{"formula": "dried amorphous SiO2, with strained, exposed Si and 1.4 free OH per nm²", "case": "reaction O-H* + HfCl4 → O-HfCl3* + HCl (first ligand exchange), 1.45 nm² slab cell", "xc": "RPBE//r²SCAN+rVV10", "remark": "r2SCAN+rVV10 missed its lab check on barriers; a higher saddle may lie on the way; a lower path may exist; one patch of a glass that a learned potential made", "activation barrier from the adsorbed state [eV]": 0.66, "transition-state energy relative to the separated reactants [eV]": 0.81, "reverse barrier from the adsorbed products [eV]": 0.50, "max(Ej − Ei) over all states i and later states j of the reaction path, including the desorbed state [eV]": 0.81}
{"formula": "β-Si3N4(0001) with 6.0 NH2 and 6.0 NH per nm²", "case": "etch step (*N)2(*NH)Si(OCH3) + HF(g) + H2O(g) → (*N)2SiF(OCH3)···*NH2 + H2O(g) (HF adding across the Si-N back bond (to *NH), with H2O as the proton's relay), 1.50 nm² cell", "xc": "r²SCAN+rVV10", "remark": "this method missed its lab check on barriers", "energy barrier from the adsorbed reactants to the transition state [eV]": 1.12, "transition-state energy relative to the separated reactants [eV]": -0.22, "reverse barrier height (from an intermediate state) [eV]": 0.39, "max(E_later − E_earlier) over all pairs of states on the reaction pathway, desorption included [eV]": 1.54}
{"formula": "glassy SiO_x at x = 1.5 (Si₄₄O₆₆ structural model)", "case": "reaction Si-O + HF → Si-F + H-O of one molecule with one Si-O bond, at the bond with the most stable TS found", "xc": "r²SCAN on r²SCAN+rVV10 geometries", "remark": "barely checked against measurements; the glass is a bond-switching model; probably about 0.2 eV too low, to judge by coupled cluster on molecules", "barrier to reaction from the molecule's energetically most favourable state beside the bond [eV]": 0.75}
{"formula": "amorphous HfO₂ with 6.7 OH groups per square nanometer", "case": "reaction O-H* + O-Hf(NEtMe)3* → (O)2Hf(NEtMe)2* + HNEtMe (later ligand exchange; following O-H* + Hf(NEtMe)4 → O-Hf(NEtMe)3* + HNEtMe; the grafted Hf is bonded to two O and one OH of the surface), 1.19 nm² slab cell", "xc": "r²SCAN+rVV10", "remark": "this method missed its lab check on barriers; one patch of a glass that a learned potential made", "reaction barrier referenced to the starting point of the path [eV]": 0.26, "reverse barrier from the adsorbed products [eV]": 0.39}
{"formula": "clean (001) surface of C54-TiSi₂", "case": "reaction Mo(CO)6 → Mo(CO)5* + CO* (with further changes of bonds), lateral cell area: 1.57 nm²", "xc": "RPBE//r²SCAN+rVV10", "remark": "r2SCAN+rVV10 missed its lab check on barriers; includes a rearrangement of the surface; other bonds change too; the adsorbed molecule has a nearly broken bond; the slab has a lower form", "Ea from the adsorbed state [eV]": 0.42}
{"formula": "2×1-reconstructed Si(100) with both atoms of each dimer terminated by one H apiece", "case": "reaction BCl3 → BCl2* + Cl* (opening one of the surface's Si-Si bonds), lateral cell area: 1.18 nm²", "xc": "r²SCAN+rVV10", "remark": "this method missed its lab check on barriers", "Ea from the adsorbed state [eV]": 1.90, "transition-state energy relative to the separated reactants [eV]": 1.64}
{"formula": "Cu₂O(100) with a bridging OH density of 5.6 nm⁻², as a model of the native oxide on Cu", "case": "reaction O-H* + MoCl5 → O-MoCl4* + HCl at a full inhibitor layer of aniline (bound by aniline + OH* → C6H6N* + H2O; 4.2 per nm²), less one molecule per cell,, lateral cell area: 1.43 nm²", "xc": "r²SCAN+rVV10", "remark": "not checked against measurements; an unconfirmed saddle; the adsorbed precursor is ionized, so this holds only at about one per cell", "Ea from the adsorbed state [eV]": 1.14}
{"formula": "clean β-Ga₂O₃(010)", "case": "ligand transfer O* + SF4 → O-SF3* + F*, which hands F to a top Ga atom (originally bonded to 3 O), lateral cell area of 1.37 nm²", "xc": "r²SCAN+rVV10", "remark": "not checked against measurements; a lower path may exist; no saddle was found; the surface is metastable, as it has a lower form", "activation energy referenced to the starting configuration of the path [eV]": 0.00}
{"formula": "Cl-covered Si₀.₅Ge₀.₅(001) 2×1 surface, epitaxially strained by −2.0% to match Si", "case": "reaction SiCl2(g) + Cl* → SiCl3* (insertion in a surface bond) at a surface Si atom, 2.36 nm² slab cell", "xc": "RPBE//r²SCAN+rVV10", "remark": "not checked against measurements; one random arrangement of the alloy", "activation barrier from the adsorbed state [eV]": 0.81, "transition-state energy relative to the separated reactants [eV]": 0.96, "reverse activation energy [eV]": 1.22, "overall reaction barrier, maximum energy rise from any state to a subsequent state [eV]": 0.96}
{"formula": "borophosphosilicate glass with three B and two P to 14 Si (modelled as Si28B6P4O75)", "case": "reaction P=O + HF → P(F)-OH of one molecule with one P=O bond, at the bond with the lowest transition state found", "xc": "PBE0-D3(BJ) on r²SCAN+rVV10 geometries", "remark": "barely checked against measurements; the glass is a bond-switching model; probably about 0.2 eV too low, to judge by coupled cluster on molecules", "barrier to reaction from the molecule's energetically most favourable state beside the bond [eV]": 0.58}
{"formula": "AlN(0001) with 0.75 ML NH₂ + 0.25 ML NH₃ on the surface Al atoms", "case": "reaction N-H* + HfCp(NMe2)3 → N-Hf(NMe2)3* + CpH (HfCp(NMe2)3 = (cyclopentadienyl)tris(dimethylamido)hafnium), lateral cell area: 1.00 nm²", "xc": "r²SCAN+rVV10", "remark": "this method missed its lab check on barriers; a lower path may exist; the polar slab has an unscreened field", "Ea from the adsorbed state [eV]": 3.27, "transition-state energy relative to the separated reactants [eV]": 2.48}
{"formula": "fluorinated bixbyite Y2O3(111), with 3.1 bridging F per nm²", "case": "etch step *YF2 + *O + HF(g) + H2O(g) → *YF2-F + *O-H + H2O(g) (HF splitting its H-F bond over YF2 and O, with H2O as the proton's relay), lateral cell area of 1.94 nm²", "xc": "r²SCAN+rVV10", "remark": "not checked against measurements; no saddle was found; the barrier from the intact adsorbed state is unknown", "activation energy referenced to the starting configuration of the path [eV]": 0.00, "largest cumulative energy rise from any state to a later one on the reaction and desorption pathway [eV]": 1.15}